Zn on free-standing divacancy graphene; rev-vdW-DF2 on r²SCAN+rVV10 geometries (remark: not checked against measurements; a trap on the path costs more to leave); permeation barrier across the sheet, referenced to the landing site 0.68 eV
bare Mo(110), ordered monolayer of the amine C6H7N (R-NH2 → RNH2*, R = phenyl), 4.77 molecules per nm², 2 per cell; rev-vdW-DF2 (remark: this kind of calculation missed its lab check); z_max(molecules) − z_max(uncoated surface), excluding H atoms 6.1 Å